Simulation summary

SevenNet-l3i5 (machine-learned potential) gives AlSiO3 (P-31m) a volume of 11 Å³/atom.
GGA-PBEsol gives Ba3Zn2Pb4 (C2/m) a volume of 33 Å³/atom.